{"compound": "Cu(111) (clean surface)", "system": "surface Cu atom (bonded to H and 9 Cu, and to Si of the adsorbate; level with the adsorbate-free surface's top heavy atom; one of 2 alike) beside intact adsorbed SiH2(NEt2)2, surface coverage 0.67 nm⁻²", "method": "r2SCAN on r2SCAN+rVV10 geometries", "ground-state QTAIM charge of Cu [e]": -0.01, "Bader charge on Cu in the core-hole state, including the charge of the hole [e]": 0.50}